First-principles data

* CsYMnCl6 (cesium yttrium manganese chloride) (P-31c, no. 163): PBEsol+DMFT largest long-lived d-shell local moment in the paramagnetic state 4.878 Bohr magnetons, largest instantaneous d-shell moment m_inst 4.890 Bohr magnetons
* Mn4N (manganese nitride) (Pm-3m, no. 221), -1.6% strain applied along the [111] axis: PBEsol+DMFT largest long-lived d-shell local moment in the paramagnetic state 2.962 Bohr magnetons, largest instantaneous d-shell moment m_inst 3.331 Bohr magnetons
* Cr3SiP (Cmcm, no. 63): PBEsol+DMFT largest long-lived d-shell local moment in the paramagnetic state 0.524 Bohr magnetons, largest instantaneous d-shell moment m_inst 2.029 Bohr magnetons, quasiparticle mass enhancement 1.417
* intermetallic FePt3 (P4/mmm, no. 123): PBEsol+DMFT (remark: not the ground state) largest long-lived d-shell local moment in the paramagnetic state 2.556 Bohr magnetons, largest instantaneous d-shell moment m_inst 2.798 Bohr magnetons